Compound; System; Theory; Remark; Impurity segregation energy at the most favourable site with respect to a substitutional lattice site in bulk MoSi2 (negative = exothermic) [eV]
P on the Si site at the tetragonal MoSi2(110)/O-terminated α-quartz SiO2(0001) coincidence interface; 1 solute per 1.59 nm², 9:7 surface unit cell match, twist angle 19°, SiO2 strain 4.4% and 4%; r2SCAN meta-GGA; "not checked against measurements; an idealized interface, with no sites tried inside the SiO2; the partner has distorted"; -0.63
tetragonal MoSi2(110) ∥ wurtzite AlN(000-1) (N-terminated) coincidence interface with Cl on an Si site; 1 solute per 0.71 nm², 4:9 surface unit cell match, twist angle 0.1°, AlN strain -2.8% and -3.1%; DFT (PBEsol); "not checked against measurements; an idealized interface, with no sites tried inside the AlN"; -2.32
Si-site W at the commensurate tetragonal MoSi2(110)/TiN(111) heterointerface, Ti-terminated on the TiN side; 1 solute per 0.71 nm², 4:9 surface unit cell match, twist angle 0.1°, TiN strain 0.9% and 0.6%; r2SCAN meta-GGA; "not checked against measurements; an idealized interface, with no sites tried inside the TiN"; -1.97
Ru replacing Si at the coincidence heterointerface of the tetragonal polymorph of MoSi2, (110) face, and the Ta-terminated (0001) face of WC-prototype TaN; 1 solute per 0.71 nm², 4:9 surface unit cell match, twist angle 0.1°, TaN strain 2.8% and 2.5%; r2SCAN meta-GGA; "not checked against measurements; an idealized interface, with no sites tried inside the TaN; may not be fully relaxed"; -3.26
Co substituting for Si at the (211) twin boundary in C11b MoSi2; one solute atom per 0.85 nm²; DFT (PBEsol); "not checked against measurements; the solute relaxes over 1 Å off that site"; -2.43